compound	space group	theory	shear modulus G [GPa]	Young's modulus [GPa]	Poisson's ratio ν	ρ_calc [g/cm³]	bulk modulus B [GPa]	Ranganathan–Ostoja-Starzewski anisotropy index
ZrTi₄Ir	No. 12	DFT (r2SCAN)	65.7	170	0.29	7.60	134	0.16
NaLiO₂	No. 194	DFT (r2SCAN)	45.0	111	0.23	2.56	69.0	0.18
Y₃RuAl₃Ge₂	No. 189	DFT (r2SCAN)	71.3	172	0.20	5.54	95.6	0.37
V₅Ru₃	No. 65	DFT (r2SCAN)	115	297	0.29	8.75	237	0.25
Ca₂Ir₂ZnGe₃	No. 8	DFT (r2SCAN)	38.4	97.1	0.27	8.21	61.5	1.3
La₂AlSn₂	No. 12	DFT (r2SCAN)	30.2	76.7	0.27	6.11	51.2	2.5
Ca₂Cu₄SnAs₃	No. 115	DFT (r2SCAN)	32.6	86.4	0.33	6.13	83.2	0.19
Ca₄Nb₂O₉	No. 14	DFT (r2SCAN)	71.2	181	0.27	4.25	130	0.03
Mo2(PO4)(P2O7)	C2	r2SCAN+U	38.9	100	0.29	3.54	76.5	1.4
Sr₃Au₂In	No. 123	DFT (r2SCAN)	20.0	51.2	0.28	7.25	39.0	0.05
Nb₃VMo₈	No. 71	DFT (r2SCAN)	102	269	0.31	9.51	241	0.37
CsBiF₆	No. 148	DFT (r2SCAN)	6.7	17.4	0.29	5.04	14.1	3.5
MgTa₂N₃	No. 193	DFT (r2SCAN)	220	529	0.20	11.6	295	0.01
PrPd₂Ga	No. 62	DFT (r2SCAN)	33.8	91.6	0.36	9.05	106	0.40
V₅Mo₄Cr	No. 123	DFT (r2SCAN)	65.1	176	0.35	8.18	202	1.4
TiV₂C₂	No. 71	DFT (r2SCAN)	149	363	0.22	5.22	210	0.74